DFT results

DFT (r2SCAN) gives an O atom (bonded to 3 In and 1 Ga at 1.89 to 2.29 Å) in InGaZnO$_{4}$ (amorphous, low density, 5.24 g/cm³) (pristine structure from quench run 6) (remark: such values missed their lab check; a learned potential made the glass) a C_Q (e²qQ/h) of ¹⁷O of 2.26 MHz and a quadrupolar asymmetry parameter η$_{Q}$ of 0.28.